Computed values

crystal & space group & method & remark & result \\
\hline
FeIrNi₆ & P4/mmm & HSE06 & - & calculated band gap 0.0 eV \\
Nb₆IrCo & I4/mmm & PBEsol+DMFT & - & largest persistent d-electron local moment in the paramagnet 0.524 μ_B; largest equal-time local magnetic moment of any d shell 1.736 μ_B; m*/m_band 1.266 \\
Rb5CuO2Te & P4/mmm & SevenNet-0 (machine-learned potential) & without LO-TO splitting & highest phonon wavenumber at q = 0 (without LO–TO splitting) 647 cm^-1 \\
Pd₂Ni₂Al & I4/mmm & PBEsol & - & mean atomic volume 13 A^3/atom \\